crystal, space group, case, theory, remark, E_f [eV per atom], experiment
Sb1.917Rh0.083Te3, "R-3m, no. 166", random solid solution, r2SCAN+rVV10, -, -0.14, -
15R-ZnS, -, -, r2SCAN meta-GGA, -, -0.98, "ZnS (zincblende, F-43m): formation enthalpy -206 kJ/mol (298.15 K)"
Y0.75La1.25O3, "Ia-3, no. 206", random solid solution, r2SCAN meta-GGA, -, -3.73, -
lanthanum magnesium nickel oxide (La2MgNiO6), "R-3, no. 148", -, r2SCAN meta-GGA, -, -2.83, -
Be0.25Mn0.75Se, "F-43m, no. 216", random solid solution, r2SCAN meta-GGA, -, -0.91, -
V2O4.625Te0.375, "Pmmn, no. 59", random solid solution, r2SCAN+rVV10, "The cell didn't keep the structure that is given, since its atoms moved up to 1.3 Å from their sites, so its values are those of a distorted form", -2.29, -
SrCa2Ni intermetallic, "Cmcm, no. 63", -, r2SCAN+rVV10, -, 0.04, -
Ca2.5Sr1.5IrO6, "R-3c, no. 167", random solid solution, r2SCAN meta-GGA, -, -2.56, -
Pb0.629Cd0.371Se, "Fm-3m, no. 225", random solid solution, r2SCAN+rVV10, -, -0.65, -
Si2Se, "Cmcm, no. 63", -, r2SCAN+rVV10, -, -0.20, -
LaCmO2Br2, "P4mm, no. 99", -, r2SCAN+rVV10, -, -3.20, -
Ag6MnF12, R-3, -, r2SCAN+U, -, -1.62, -